Calculated properties

1. Si solute in (001)-oriented Ge (+3% strain) in contact with As at Δμ = −0.2 eV: r2SCAN surface free energy γ_s 0.662 J/m², clearing chemical potential -0.590 eV, mean value of the surface stress 1.70 N/m, distance in chemical potential to a phase boundary 0.39 eV, segregation energy E_seg 0.0400 eV
2. As-doped Si(001) in Sb ambient (Δμ_Sb = −0.65 eV): r²SCAN surface free energy γ_s 0.991 J/m², clearing chemical potential -1.07 eV, distance in chemical potential to a phase boundary 0.42 eV, segregation energy E_seg -1.36 eV